- Ti6O (P-31m), -3.6% biaxial strain in the (11-20) plane: PBEsol+DMFT largest lasting moment of a d shell in the paramagnet 0.138 μB, largest instantaneous moment of a d shell 1.652 μB, mass enhancement of the quasiparticles 1.227